Task: estimate the PET-OMat-S (machine-learned potential) result for Si4Ge3C (P-43m).
Answer: energy of mixing ΔE_mix (reference states: SiGe and SiC, both in space group F-43m) 251.9 meV/atom